Formula & System & Method & Remark & Stable charge with the Fermi level at the VBM of Si [e] & Stable charge with the Fermi level at the CBM of Si [e] \\
\hline
O-vacancy center plus extra F in the near-interface region of the Si$_4$O$_5$N$_2$/Si(001) structure & 0.6 Å into the Si from interface 2 & HISS & one site in one model; shallow levels aren't counted & 1 & -1 \\
N vacancy decorated with 2 H atoms in the interfacial region of Si$_3$N$_4$ on Si(001) & 2.1 Å into the amorphous Si3N4 from interface 1 & HSE06 & one site in one model; shallow levels aren't counted; includes a wider rearrangement of the stack; the defect moves or rebonds away from this site & 3 & -1 \\
complex of hydrogen with silicon-site indium close to where HfO$_2$ meets (001)-oriented Si & 3.0 Å into the Si from interface 1, the upper (001) face of Si against HfO2 & HSE06 & one site in one model; shallow levels aren't counted; its depth differs with its charge & 1 & 0.00 \\
N on Si's site near the interface of SiO2 on Si(001) (model 3) & 0.8 Å into the amorphous SiO2 from interface 1 & HISS & one site in one model; shallow levels aren't counted; includes a wider rearrangement of the stack; its rebonding leaves an atom further out short of a bond & 1 & -1 \\
V_O+F near the interface of the HfO$_2$/SiO$_2$/Si(001) stack (model 2) & 0.0 Å into the Si from interface 1, the upper (001) face of Si against SiO2 & r2SCAN & one site in one model; shallow levels aren't counted & 1 & -1 \\